Calculated properties

Calculations on MnSeF (space group P3m1, #156) (+0.75% shear strain between [11-20] and [1-100]) with HSE06 yield an electronic density of states near the Fermi level (within about 0.2 eV) of 0.202 states/eV per atom, a spin polarization P close to the Fermi level of 99.80 % and a maximum atom-resolved spin moment of 4.172 μ_B.

Calculations on NiAs-type ScTe (-2% uniaxial strain along [1-100]) with AM05 yield an electronic density of states near the Fermi level (within about 0.2 eV) of 0.830 states/eV per atom and an average Fermi velocity of 3.052 10⁵ m/s.

Calculations on SrMgAgSn2 (space group I-4m2, #119) (+3% uniaxial strain along [001], other dimensions held) with WC yield an electronic density of states near the Fermi level (within about 0.2 eV) of 0.235 states/eV per atom.

Calculations on Cu2Zn3 (space group P-3m1, #164) with AM05 yield an electronic density of states near the Fermi level (within about 0.2 eV) of 0.349 states/eV per atom.

Calculations on ordered MgGe0.5Si0.5 (space group Amm2, #38) with r2SCAN-L yield an electronic density of states near the Fermi level (within about 0.2 eV) of 0.331 states/eV per atom.

Calculations on YCuIn (space group C2/m, #12) with r2SCAN+rVV10 yield an electronic density of states near the Fermi level (within about 0.2 eV) of 0.510 states/eV per atom.

Calculations on TaWNb4 (space group Cmmm, #65) with OFR2 yield an electronic density of states near the Fermi level (within about 0.2 eV) of 1.180 states/eV per atom.

With mBEEF, we obtain for NbW3 (space group Immm, #71) an electronic density of states near the Fermi level (within about 0.2 eV) of 0.377 states/eV per atom and a structural energy difference relative to the Fm-3m form of 9.36 meV atom⁻¹.

With HSE12, we obtain for V6IrAl (space group Pm-3, #200) an electronic density of states near the Fermi level (within about 0.2 eV) of 0.560 states/eV per atom.

With LDA, we obtain for FeNi2HgN (space group P4/mmm, #123) an electronic density of states near the Fermi level (within about 0.2 eV) of 0.899 states/eV per atom, a spin polarization P close to the Fermi level of -37.26 % and a maximum atom-resolved spin moment of 1.960 μ_B.

With PBEsol+SOC, we obtain for Ba2WO4 (space group I4/mmm, #139) an electronic density of states near the Fermi level (within about 0.2 eV) of 0.347 states/eV per atom.

With r2SCAN+rVV10, we obtain for LaAgMgGa4 (space group P4/mmm, #123) an electronic density of states near the Fermi level (within about 0.2 eV) of 0.420 states/eV per atom.

With optB88-vdW, we obtain for TiNbVBi (space group I4/mmm, #139) (+1% biaxial strain in the (100) plane) an electronic density of states near the Fermi level (within about 0.2 eV) of 0.822 states/eV per atom.

Calculations on Zn7Al (space group P-6m2, #187) with r²SCAN yield an electronic density of states near the Fermi level (within about 0.2 eV) of 0.184 states/eV per atom.

With HSE06, we obtain for rock-salt ZrN (+2.4% uniaxial strain along [001], other dimensions held) an electronic density of states near the Fermi level (within about 0.2 eV) of 0.287 states/eV per atom, an average Fermi velocity of 11.59 10⁵ m/s, a total energy per atom referenced to zero strain of 11.86 meV atom⁻¹ and a uniaxial normal stress (compression negative) of 12.26 GPa.

With LDA, we obtain for PdZn3N (space group Pm-3m, #221) an electronic density of states near the Fermi level (within about 0.2 eV) of 0.363 states/eV per atom.